Relaxed structures from a DFT study of interstitial H at the Sb core of the 90° Shockley partial in GaSb (F-43m)

They can include metastable forms and reference structures, such as a clean host or a free molecule. Learned potentials proposed many of the starting structures, and made any amorphous part.

The defect in the dipole's cell (Ga288HSb288, net moment 1 μB), relaxed in r2SCAN:
577
Lattice="21.2393 -21.3152 0.0118 23.7565 21.3152 -0.032 0 0 17.3492" pbc="T T T"
Sb 22.13 -18.208 0.017
Ga 24.604 -17.311 0.013
Sb 24.496 -14.654 0.009
Sb 16.996 -14.632 0.016
Ga 19.502 -13.744 0.017
Ga 26.961 -13.721 0.002
Sb 11.888 -11.092 0.021
Sb 19.455 -11.083 0.011
Sb 26.924 -11.08 -0.001
Ga 21.963 -10.205 0.007
Sb 29.428 -7.568 -0.005
Sb 21.987 -7.546 0.007
Ga 24.493 -6.658 0.002
Ga 31.918 -6.702 0.015
Ga 9.303 -6.619 0.018
Ga 16.983 -6.645 0.001
Sb 31.963 -4.051 0.013
Sb 9.211 -3.956 0.019
Sb 17.097 -3.985 -0.005
Sb 24.605 -3.998 0.001
Ga 4.148 -3.104 0.018
Ga 19.645 -3.11 0.002
Ga 27.116 -3.104 -0.009
Sb 19.993 -0.463 0.003
Ga 1.233 0.448 0.038
Sb 22.813 3.1 0.007
Sb 38.422 3.068 0.045
Sb 15.509 3.234 -0.002
Ga 25.325 4.008 0.015
Ga 40.902 4.026 0.014
Ga 17.985 4.057 0
Sb 33.113 6.607 0.022
Sb 18.063 6.69 0.003
Sb 25.498 6.664 -0.005
Ga 28.027 7.543 -0.008
Ga 35.645 7.529 -0.006
Ga 20.547 7.566 -0.005
Sb 20.573 10.212 0
Sb 28.064 10.207 -0.006
Ga 15.608 11.05 0.023
Ga 23.06 11.108 -0.01
Ga 30.582 11.097 0.01
Sb 23.023 13.763 -0.01
Sb 30.556 13.766 -0.005
Ga 18.055 14.574 -0.014
Ga 25.515 14.654 -0.013
Sb 25.41 17.311 -0.018
Ga 20.407 18.181 -0.014
Sb 3.774 -0.449 0.1
Ga 8.599 0.428 0.077
Ga 33.099 3.916 0.065
Sb 15.582 13.687 0.066
Ga 34.464 -3.26 0.19
Ga 14.942 0.675 0.34
Sb 34.989 -0.682 0.698
Ga 12.653 0.663 1.337
Sb 37.627 -0.654 1.922
Sb 13.224 -3.861 2.003
Sb 11.872 3.153 2.02
Sb 30.63 -11.101 2.143
Ga 13.173 -6.549 2.095
Ga 15.851 -3.046 2.143
Sb 31.1 -0.497 2.114
Sb 23.718 -0.445 2.149
Ga 26.268 0.461 2.09
Ga 42.52 0.47 2.146
Sb 26.631 3.106 2.144
Ga 29.211 3.966 2.143
Ga 7.035 4.053 2.12
Ga 14.278 4.149 2.129
Ga 9.421 7.588 2.095
Ga 24.123 18.192 2.15
Sb 18.422 -18.192 2.199
Ga 20.905 -17.291 2.194
Sb 20.767 -14.639 2.18
Sb 28.195 -14.624 2.152
Ga 15.67 -13.793 2.181
Ga 23.258 -13.754 2.175
Sb 15.658 -11.105 2.171
Sb 23.209 -11.1 2.171
Ga 33.128 -10.286 2.158
Ga 10.626 -10.162 2.193
Ga 18.182 -10.207 2.181
Ga 25.697 -10.204 2.171
Sb 33.114 -7.66 2.164
Sb 25.718 -7.552 2.169
Sb 10.635 -7.465 2.18
Sb 18.213 -7.534 2.187
Ga 20.741 -6.658 2.177
Ga 28.211 -6.674 2.16
Sb 5.455 -3.969 2.195
Sb 20.861 -3.995 2.183
Sb 28.301 -4.018 2.161
Ga 38.003 -3.27 2.17
Ga 30.795 -3.155 2.185
Ga 23.388 -3.095 2.166
Ga 7.962 -3.022 2.231
Sb 16.402 -0.431 2.244
Ga 18.891 0.447 2.203
Sb 4.602 3.099 2.17
Sb 19.128 3.103 2.176
Ga 36.949 3.862 2.173
Ga 21.619 4.003 2.178
Sb 29.299 6.64 2.155
Sb 36.896 6.571 2.157
Sb 21.76 6.658 2.165
Sb 14.35 6.758 2.166
Ga 31.845 7.504 2.202
Ga 16.844 7.565 2.172
Ga 24.26 7.563 2.162
Sb 16.853 10.197 2.187
Sb 24.303 10.221 2.163
Sb 31.871 10.2 2.176
Ga 19.329 11.089 2.169
Ga 26.809 11.113 2.161
Sb 19.29 13.735 2.17
Sb 26.788 13.776 2.159
Ga 21.764 14.636 2.16
Ga 29.295 14.682 2.166
Sb 21.654 17.288 2.153
Sb 23.779 20.85 2.162
Ga 35.588 -6.813 2.277
Ga 5.086 0.455 2.251
Sb 34.294 3.01 2.297
Sb 35.559 -4.183 2.379
Sb 7.676 -0.359 2.415
Ga 33.547 0.446 2.61
Sb 12.66 -0.381 3.867
Ga 12.074 -2.975 4.225
Sb 41.229 -0.464 4.249
Ga 29.867 0.447 4.237
Ga 38.653 0.452 4.208
Ga 10.672 4.106 4.221
Sb 10.658 6.734 4.248
Sb 16.981 -14.651 4.344
Sb 24.492 -14.656 4.344
Ga 19.493 -13.761 4.345
Ga 26.968 -13.767 4.336
Sb 19.453 -11.1 4.342
Sb 26.913 -11.122 4.334
Ga 29.393 -10.253 4.318
Ga 14.398 -10.159 4.329
Ga 21.962 -10.216 4.339
Sb 21.991 -7.557 4.338
Sb 29.383 -7.621 4.328
Sb 14.411 -7.465 4.302
Ga 31.882 -6.848 4.332
Ga 24.492 -6.659 4.334
Sb 31.88 -4.231 4.329
Sb 24.606 -4.003 4.329
Ga 19.616 -3.086 4.347
Ga 27.109 -3.108 4.325
Sb 27.378 -0.454 4.298
Ga 1.254 0.457 4.331
Sb 15.418 3.1 4.273
Sb 22.861 3.104 4.329
Sb 30.432 3.063 4.347
Sb 38.327 3.097 4.328
Sb 8.207 3.226 4.323
Ga 17.898 3.988 4.331
Ga 25.392 4.004 4.317
Ga 40.853 4.005 4.313
Sb 18.031 6.641 4.338
Sb 25.514 6.669 4.323
Ga 20.52 7.536 4.331
Ga 35.636 7.508 4.336
Ga 13.128 7.601 4.334
Ga 28.039 7.559 4.321
Sb 13.119 10.223 4.339
Sb 20.558 10.187 4.332
Sb 28.089 10.232 4.324
Ga 23.044 11.094 4.332
Ga 30.612 11.143 4.335
Sb 23.011 13.749 4.329
Sb 30.62 13.832 4.327
Ga 18.053 14.598 4.348
Ga 25.502 14.639 4.325
Sb 25.387 17.295 4.32
Ga 20.409 18.2 4.316
Sb 22.15 -18.204 4.356
Ga 24.621 -17.304 4.354
Sb 11.886 -11.107 4.354
Ga 16.958 -6.608 4.352
Ga 9.387 -6.5 4.357
Sb 39.216 -4.07 4.365
Sb 17.042 -3.936 4.362
Sb 9.41 -3.79 4.359
Ga 4.116 -3.119 4.352
Sb 3.76 -0.46 4.353
Sb 19.981 -0.44 4.421
Ga 15.142 0.428 4.389
Ga 22.53 0.454 4.356
Sb 33.097 6.593 4.403
Ga 15.619 11.035 4.366
Sb 15.602 13.662 4.409
Ga 34.288 -3.284 4.545
Ga 33.059 3.897 4.472
Ga 8.788 0.66 4.69
Sb 33.797 -0.69 5.069
Ga 11.069 0.65 5.693
Sb 31.144 -0.669 6.261
Sb 37.661 -0.502 6.44
Ga 42.496 0.455 6.424
Sb 11.815 3.139 6.37
Ga 9.432 7.573 6.438
Sb 18.379 -18.204 6.513
Ga 20.874 -17.307 6.516
Sb 20.751 -14.651 6.517
Sb 28.194 -14.615 6.52
Ga 23.246 -13.768 6.514
Ga 15.714 -13.742 6.511
Sb 15.68 -11.071 6.494
Sb 23.196 -11.112 6.511
Sb 30.635 -11.106 6.484
Ga 33.119 -10.251 6.519
Ga 10.626 -10.168 6.522
Ga 18.202 -10.196 6.508
Ga 25.685 -10.221 6.5
Sb 25.698 -7.572 6.504
Sb 33.109 -7.625 6.529
Sb 10.634 -7.472 6.522
Sb 18.231 -7.535 6.502
Ga 20.755 -6.658 6.504
Ga 28.191 -6.712 6.499
Ga 13.169 -6.553 6.491
Sb 28.25 -4.069 6.501
Sb 5.429 -4.005 6.51
Sb 20.874 -4.001 6.499
Sb 13.212 -3.863 6.479
Ga 30.738 -3.271 6.478
Ga 37.96 -3.166 6.513
Ga 23.401 -3.102 6.499
Ga 7.923 -3.05 6.507
Sb 23.744 -0.454 6.51
Ga 26.252 0.477 6.488
Sb 4.605 3.112 6.513
Sb 19.101 3.092 6.496
Sb 26.609 3.12 6.498
Ga 14.296 4.005 6.461
Ga 21.606 3.99 6.479
Ga 29.167 4.003 6.489
Ga 37.046 3.99 6.534
Ga 7.049 4.066 6.521
Sb 21.753 6.65 6.496
Sb 14.329 6.655 6.481
Sb 29.282 6.667 6.501
Sb 36.96 6.659 6.503
Ga 16.814 7.528 6.508
Ga 24.258 7.548 6.492
Ga 31.819 7.547 6.536
Sb 16.841 10.169 6.532
Sb 24.299 10.207 6.495
Sb 31.862 10.227 6.513
Ga 19.324 11.061 6.502
Ga 26.806 11.094 6.494
Sb 19.297 13.706 6.501
Sb 26.776 13.756 6.491
Ga 21.762 14.643 6.496
Ga 29.281 14.651 6.49
Sb 21.656 17.301 6.49
Ga 24.129 18.204 6.488
Sb 23.803 20.867 6.466
Ga 35.594 -6.797 6.582
Ga 15.803 -3.006 6.552
Sb 7.336 -0.436 6.613
Ga 4.858 0.45 6.559
Ga 18.659 0.45 6.575
Sb 34.52 3.066 6.648
Sb 35.562 -4.165 6.655
Sb 16.059 -0.347 6.735
Ga 35.232 0.492 6.954
Sb 11.07 -0.412 8.201
Ga 30.123 0.446 8.546
Sb 14.445 -7.514 8.637
Ga 11.71 -3.004 8.551
Sb 27.538 -0.462 8.591
Sb 41.387 -0.468 8.63
Ga 38.904 0.437 8.558
Ga 22.498 0.452 8.644
Sb 30.473 3.087 8.63
Ga 25.316 4.01 8.635
Ga 10.686 4.087 8.558
Sb 10.65 6.713 8.606
Ga 13.133 7.557 8.647
Sb 22.129 -18.209 8.688
Ga 24.603 -17.311 8.686
Sb 24.496 -14.655 8.682
Sb 16.99 -14.633 8.684
Ga 19.498 -13.747 8.687
Ga 26.961 -13.721 8.675
Sb 11.887 -11.093 8.695
Sb 19.453 -11.085 8.683
Sb 26.924 -11.08 8.672
Ga 14.412 -10.191 8.668
Ga 21.961 -10.206 8.679
Ga 29.415 -10.213 8.651
Sb 29.427 -7.569 8.667
Sb 21.986 -7.547 8.68
Ga 24.493 -6.659 8.676
Ga 31.917 -6.704 8.69
Ga 9.304 -6.619 8.69
Ga 16.983 -6.646 8.673
Sb 31.96 -4.054 8.69
Sb 39.205 -4.096 8.659
Sb 9.212 -3.956 8.692
Sb 17.096 -3.986 8.666
Sb 24.605 -3.999 8.674
Ga 4.149 -3.104 8.693
Ga 19.644 -3.111 8.67
Ga 27.116 -3.104 8.668
Sb 19.99 -0.464 8.668
Ga 1.232 0.448 8.711
Sb 8.271 3.106 8.659
Sb 22.806 3.1 8.651
Sb 38.384 3.068 8.673
Sb 15.509 3.234 8.671
Ga 40.874 4.024 8.661
Ga 17.985 4.057 8.671
Sb 33.108 6.613 8.691
Sb 18.063 6.689 8.677
Sb 25.496 6.665 8.666
Ga 28.025 7.547 8.674
Ga 35.643 7.528 8.671
Ga 20.547 7.565 8.667
Sb 13.126 10.184 8.656
Sb 20.574 10.212 8.674
Sb 28.063 10.21 8.67
Ga 15.608 11.05 8.7
Ga 23.06 11.108 8.665
Ga 30.582 11.097 8.687
Sb 15.581 13.688 8.744
Sb 23.023 13.763 8.664
Sb 30.556 13.766 8.669
Ga 18.052 14.578 8.661
Ga 25.515 14.654 8.662
Sb 25.41 17.312 8.656
Ga 20.403 18.183 8.66
Sb 3.774 -0.449 8.775
Ga 8.6 0.428 8.752
Ga 33.087 3.925 8.766
Ga 34.456 -3.251 8.869
Ga 14.941 0.675 9.013
Sb 34.965 -0.668 9.384
Ga 12.654 0.662 10.013
Sb 37.614 -0.643 10.599
Sb 13.225 -3.858 10.675
Sb 11.875 3.153 10.697
Ga 29.088 3.977 10.742
Sb 28.194 -14.623 10.827
Ga 23.255 -13.757 10.847
Sb 15.662 -11.099 10.845
Sb 23.206 -11.103 10.844
Sb 30.629 -11.099 10.817
Ga 33.128 -10.285 10.833
Ga 25.695 -10.207 10.844
Sb 33.114 -7.659 10.839
Sb 25.715 -7.557 10.842
Ga 20.738 -6.661 10.849
Ga 28.21 -6.679 10.833
Ga 13.176 -6.545 10.767
Sb 28.297 -4.025 10.837
Ga 37.999 -3.259 10.844
Ga 23.375 -3.102 10.835
Ga 15.854 -3.044 10.815
Sb 23.694 -0.451 10.814
Sb 31.098 -0.496 10.799
Ga 26.24 0.445 10.751
Ga 42.517 0.473 10.816
Sb 4.6 3.099 10.844
Sb 19.134 3.102 10.844
Sb 26.547 3.099 10.788
Ga 36.99 3.867 10.833
Ga 21.627 4.001 10.837
Ga 7.034 4.053 10.795
Ga 14.283 4.148 10.805
Sb 29.301 6.641 10.836
Sb 36.91 6.579 10.831
Sb 21.759 6.656 10.837
Sb 14.351 6.757 10.841
Ga 9.42 7.589 10.77
Ga 16.845 7.562 10.847
Ga 24.257 7.56 10.834
Sb 24.303 10.22 10.837
Ga 19.33 11.088 10.843
Ga 26.809 11.114 10.837
Sb 19.29 13.734 10.843
Sb 26.788 13.776 10.834
Ga 21.764 14.635 10.835
Ga 29.296 14.681 10.841
Sb 21.654 17.288 10.826
Ga 24.122 18.193 10.823
Sb 23.777 20.851 10.835
Sb 18.404 -18.191 10.855
Ga 20.892 -17.293 10.858
Sb 20.763 -14.641 10.852
Ga 15.678 -13.787 10.853
Ga 10.629 -10.157 10.867
Ga 18.185 -10.206 10.854
Sb 10.636 -7.461 10.853
Sb 18.212 -7.533 10.859
Sb 5.456 -3.97 10.87
Sb 20.851 -3.998 10.853
Ga 30.794 -3.157 10.862
Ga 7.963 -3.022 10.905
Sb 16.405 -0.43 10.915
Ga 18.894 0.446 10.873
Ga 5.086 0.455 10.925
Ga 31.862 7.503 10.878
Sb 16.854 10.195 10.862
Sb 31.872 10.199 10.853
Ga 35.586 -6.807 10.953
Sb 34.37 3.032 10.959
Sb 35.555 -4.174 11.056
Sb 7.676 -0.359 11.09
Ga 33.541 0.486 11.309
Sb 12.664 -0.38 12.543
Ga 12.077 -2.975 12.9
Sb 41.234 -0.463 12.923
Ga 29.735 0.298 12.897
Ga 38.663 0.456 12.881
Sb 15.428 3.099 12.949
Ga 10.672 4.106 12.895
Sb 10.658 6.735 12.923
Sb 22.138 -18.204 13.025
Ga 24.612 -17.305 13.026
Sb 24.489 -14.657 13.018
Sb 16.984 -14.65 13.019
Ga 19.493 -13.763 13.019
Ga 26.965 -13.768 13.01
Sb 11.917 -11.061 13.029
Sb 19.45 -11.105 13.017
Sb 26.911 -11.123 13.009
Ga 29.392 -10.253 12.993
Ga 21.956 -10.228 13.014
Ga 14.423 -10.129 13.004
Sb 21.975 -7.573 13.012
Sb 29.382 -7.621 13.003
Sb 14.423 -7.444 12.976
Ga 31.882 -6.846 13.008
Ga 24.473 -6.688 13.009
Ga 16.967 -6.596 13.027
Ga 9.389 -6.499 13.032
Sb 31.881 -4.228 13.007
Sb 39.218 -4.069 13.034
Sb 24.561 -4.042 13.003
Sb 17.045 -3.927 13.036
Sb 9.412 -3.789 13.034
Ga 27.054 -3.179 12.998
Ga 4.115 -3.118 13.026
Ga 19.617 -3.083 13.021
Sb 3.759 -0.46 13.026
Sb 27.267 -0.544 12.967
Ga 1.252 0.458 13.003
Ga 22.524 0.451 13.03
Sb 29.936 2.906 12.992
Sb 22.845 3.103 13.004
Sb 38.348 3.102 13.005
Sb 8.207 3.226 12.998
Ga 17.912 3.985 13.007
Ga 25.366 4.006 12.993
Ga 40.866 4.006 12.985
Sb 18.033 6.638 13.013
Sb 25.509 6.669 12.998
Ga 20.521 7.532 13.005
Ga 13.129 7.601 13.008
Ga 28.034 7.558 12.996
Ga 35.693 7.572 13.008
Sb 13.119 10.223 13.014
Sb 20.559 10.184 13.006
Sb 28.089 10.232 12.999
Ga 15.619 11.035 13.039
Ga 23.045 11.091 13.006
Ga 30.613 11.142 13.011
Sb 23.011 13.747 13.003
Sb 30.621 13.831 13.002
Ga 18.054 14.598 13.02
Ga 25.501 14.64 13
Sb 25.387 17.295 12.993
Ga 20.412 18.2 12.99
Sb 19.977 -0.438 13.095
Ga 15.147 0.428 13.064
Sb 33.179 6.675 13.076
Sb 15.603 13.662 13.081
Ga 34.286 -3.268 13.222
Ga 33.428 4.032 13.206
H 31.906 3.392 13.266
Ga 8.789 0.659 13.364
Sb 33.781 -0.67 13.756
Ga 11.07 0.65 14.367
Sb 31.119 -0.665 14.93
Sb 11.817 3.139 15.043
Sb 37.68 -0.51 15.112
Ga 42.5 0.456 15.098
Ga 14.3 4.004 15.135
Ga 9.431 7.574 15.112
Sb 23.806 20.867 15.14
Sb 18.379 -18.203 15.194
Ga 20.874 -17.308 15.194
Sb 20.75 -14.652 15.193
Sb 28.193 -14.614 15.194
Ga 23.246 -13.769 15.19
Ga 15.734 -13.727 15.19
Sb 15.69 -11.059 15.17
Sb 23.195 -11.114 15.187
Sb 30.634 -11.105 15.159
Ga 33.119 -10.251 15.194
Ga 10.629 -10.163 15.198
Ga 18.209 -10.19 15.185
Ga 25.684 -10.223 15.177
Sb 25.696 -7.576 15.18
Sb 33.11 -7.624 15.204
Sb 10.635 -7.468 15.198
Sb 18.233 -7.53 15.178
Ga 20.755 -6.658 15.181
Ga 28.19 -6.716 15.176
Ga 13.171 -6.55 15.168
Sb 28.245 -4.075 15.174
Sb 5.429 -4.005 15.184
Sb 20.867 -4.002 15.177
Sb 13.214 -3.86 15.156
Ga 30.735 -3.27 15.153
Ga 37.969 -3.173 15.187
Ga 7.923 -3.05 15.182
Ga 23.391 -3.108 15.179
Ga 15.807 -3.004 15.23
Sb 23.725 -0.46 15.192
Ga 4.856 0.45 15.233
Ga 26.23 0.461 15.17
Sb 4.6 3.112 15.185
Sb 19.11 3.092 15.18
Sb 26.539 3.112 15.198
Ga 21.618 3.988 15.171
Ga 29.066 4.006 15.22
Ga 7.045 4.066 15.194
Sb 21.753 6.648 15.174
Sb 14.329 6.654 15.156
Sb 29.29 6.662 15.166
Sb 36.986 6.679 15.181
Ga 16.814 7.526 15.182
Ga 24.257 7.545 15.17
Ga 31.84 7.542 15.21
Sb 16.842 10.168 15.205
Sb 24.3 10.205 15.171
Sb 31.863 10.225 15.189
Ga 19.324 11.059 15.175
Ga 26.806 11.093 15.169
Sb 19.298 13.705 15.173
Sb 26.776 13.755 15.166
Ga 21.763 14.641 15.17
Ga 29.281 14.651 15.165
Sb 21.658 17.3 15.163
Ga 24.129 18.205 15.162
Ga 35.595 -6.796 15.253
Sb 35.567 -4.164 15.323
Sb 7.335 -0.436 15.287
Ga 18.664 0.451 15.256
Ga 37.156 4.017 15.251
Sb 16.063 -0.345 15.412
Sb 34.676 3.085 15.388
Ga 35.262 0.487 15.626
Sb 11.069 -0.412 16.875
Ga 11.709 -3.004 17.227
Ga 38.916 0.435 17.234
Ga 30.117 0.451 17.215
Ga 10.684 4.087 17.229
Ga 14.413 -10.19 17.342
Ga 29.416 -10.212 17.328
Sb 14.446 -7.514 17.314
Sb 39.211 -4.102 17.333
Sb 27.536 -0.462 17.267
Sb 41.396 -0.469 17.305
Ga 22.502 0.452 17.337
Sb 8.269 3.106 17.331
Sb 30.481 3.089 17.289
Sb 10.649 6.713 17.28
Ga 13.132 7.556 17.32
Sb 13.126 10.184 17.33
